Compound & System & Functional & Remark & Quadrupole coupling C_Q of ¹¹⁵In [MHz] & Field-gradient asymmetry η \\
\hline
amorphous-phase InGaZnO$_{4}$ & In atom (bonded to 6 O at 2.12 to 2.35 Å), quenched, defect-free, sample ID 7 & DFT (r2SCAN) & such values missed their lab check, which had only other elements; a learned potential made the glass & 204 & 0.68 \\